DFT results

crystal	system	theory	remark	built-in voltage (top electron barrier minus bottom, at zero displacement field) [V]
ferroelectric orthorhombic (Pca2_1) Hf0.5Zr0.5O2(111) sandwiched between short-circuited Pt(111) electrodes	6 cation planes thick, ordered alloy, fcc Pt strained to fit the film, abrupt single-domain model, polarization counted from cubic fluorite, with 1/2 O removed for each outermost cation at its top interface	LDA on r²SCAN+rVV10 geometries	not checked against measurements; an electrode reconstructed; such voltages were far off in lab checks, mostly with the wrong sign	-0.21
Ru/o-Hf0.5Zr0.5O2/Ru stack in short circuit ((111)-oriented Pca2_1 film, (0001)-oriented metal)	6 cation planes thick, ordered alloy, hcp Ru strained to fit the film, abrupt single-domain model, polarization counted from cubic fluorite, with V in place of all the outermost cations and 1/2 O added for each outermost cation at its top interface	r²SCAN+rVV10	not checked against measurements; sensitive to spin; such voltages were far off in lab checks, mostly with the wrong sign	0.28
short-circuited TiN(111)/Hf0.5Zr0.5O2(001)/TiN(111) capacitor with a polar Pca2_1 film and Ti-terminated electrodes	8 cation planes thick, ordered alloy, rock-salt TiN strained to fit the film, abrupt single-domain model, polarization counted from cubic fluorite, with W in place of all the outermost cations and 1 O added for each outermost cation at its top interface	TASK on r²SCAN+rVV10 geometries	not checked against measurements; sensitive to spin; such voltages were far off in lab checks, mostly with the wrong sign	1.81